{"formula": "amorphous InGaZnO4 with a low mass density of 5.53 g cm⁻³", "case": "O atom (bonded to 2 Ga and 1 Zn; 3.17 Å from the defect) at an O vacancy (charge +2; the missing O was bonded to 1 In, 1 Ga and 2 Zn; nearest metals Ga at 2.4 Å, In at 2.5 Å, Zn at 2.5 Å, Zn at 2.8 Å and Ga at 3.2 Å)", "xc": "HSE06 on r2SCAN geometries", "remark": "such values missed their lab check; a learned potential made the glass", "quadrupole coupling C_Q of ¹⁷O [MHz]": 5.38}